Simulation summary

[vdW-DF2] As₂S₂Te (space group R3m, rhombohedral): mean atomic volume = 26 Å³/atom